DFT results

[transition-state theory on RPBE//r2SCAN+rVV10] hydroxylated α-cristobalite SiO2(101) with 4.9 single silanols per nm², reaction O-SiH2(NEt2)* + N2O → O-SiH(NEt2)(OH)* + N2 (oxidant's insertion; following O-H* + SiH2(NEt2)2 → O-SiH2(NEt2)* + HNEt2; the grafted Si is bonded to one O of the surface), A = 1.63 nm² per surface cell (remark: not checked against measurements): base-10 logarithm of the per-site rate (s⁻¹, per free site) of barrier crossing from the gas at 1 Torr and 100 °C = -26.2, base-10 logarithm of the per-site rate (s⁻¹, per free site) of barrier crossing from the gas at 1 Torr and 200 °C = -20.1, base-10 logarithm of the per-site rate (s⁻¹, per free site) of barrier crossing from the gas at 1 Torr and 300 °C = -16.0, base-10 logarithm of the per-site rate (s⁻¹, per free site) of barrier crossing from the gas at 1 Torr and 400 °C = -13.2
[B2GP-PLYP-D3(BJ)//ωB97X-D3(BJ)] the gas-phase dissociative ionization e⁻ + WO2(NEtMe)2 → WO(NEtMe)2⁺ + O + 2 e⁻ (remark: not checked against measurements): thermochemical onset at 0 K = 13.47 eV
[LAK on r2SCAN geometries] low-density amorphous structure of InGaZnO4 at 5.24 grams per cubic centimetre, O atom (of a hydroxyl; neighbours In at 2.07 Å (which has 6 O), In at 2.11 Å (6 O); H at 0.977 Å; 0.98 Å from the defect) at an O vacancy holding two H (charge +2; as one H on metal and a hydroxyl; the missing O was bonded to 2 Ga and 2 Zn; nearest metals Ga at 1.8 Å, Ga at 1.9 Å, Zn at 2.6 Å, Zn at 3.4 Å and Zn at 3.6 Å) (remark: such values missed their lab check; a learned potential made the glass; includes a lasting rearrangement of the glass; the sign means little, as η is near 1): ¹⁷O NMR quadrupolar coupling parameter C_Q = -6.69 MHz, EFG tensor asymmetry = 0.87
[B3LYP-D4/C-PCM with 12 explicit outer waters] aqueous [MoF2(OH)2(H2O)2]⁻ ion, octahedral quartet, three unpaired electrons: ⟨d(Mo–F)⟩ = 2.080 Å, average Mo–OH bond length = 2.090 Å, ⟨r(Mo–OH2)⟩ = 2.204 Å, no. of H-bonds donated to outer H₂O = 6, nHB accepted from outer-shell waters = 8
[ωB97M-V//r2SCAN+rVV10] LaF3 (0001), reaction La* + 3 F* + 2 PMe3(g) → La vacancy + LaF3(PMe3)2(g) at a top La atom (originally bonded to 9 F), surface area of 1.33 nm² per cell (remark: not checked against measurements): net reaction energy per atom removed = 4.93 eV
[harmonic transition-state theory on r2SCAN+rVV10//rev-vdW-DF2] the reaction SiCl* → Cl* + Si* on Rh(211) precovered with 23.4 Si per nm², 1.07 nm² cell (remark: the same calculation in rev-vdW-DF2 missed its lab check on clean surfaces' barriers; the surface itself rearranges; the layer rearranges into a lower form than its reference; an adsorbed state may be short-lived; the layer has a lower arrangement that the search missed; the barrier may be far too high, as the path may not begin at the reactant's lowest pose; counts from the reactant's rearranged layer; the top may be too high, as its layer is in a higher form than the reactant's; only an estimate, as no saddle converged; the slab's lower magnetic state isn't used; may be too fast, as any rise to the separated fragments isn't counted): log10 k_fwd (s⁻¹) at 200 °C = 4.5, log10 k_fwd (s⁻¹) at 300 °C = 5.9, log10 k_fwd (s⁻¹) at 400 °C = 6.9
[ωB97M-V//ωB97X-D3(BJ)] gaseous Ir(C2H4)⁺, triplet, cation of: (ethylene)iridium (remark: the singlet is spin-contaminated, so the true gap is probably about twice this): S–T gap E_singlet − E_triplet (without ZPVE) = 0.25 eV
[DD-PBE0 on HSE06 geometries] N2OSi2 (Cmc21), defect pair of P incorporated on the Si sublattice and H in an interstitial position (P_Si–H_i), charge -1, spin 1/2, about C1 symmetry, nucleus: O with 1 P at 1.63 Å and 1 Si at 1.64 Å, 1.63 Å from the atom with the most spin (remark: this charge is never the stable one): Fermi contact hyperfine coupling a_iso of ¹⁷O = -7.98 MHz, anisotropic ¹⁷O hyperfine coupling constant b (A∥ = a + 2b) = -9.53 MHz, nuclear quadrupole coupling constant of ¹⁷O = -5.32 MHz, N↑ − N↓ in the atom's Voronoi cell = 0.059 electrons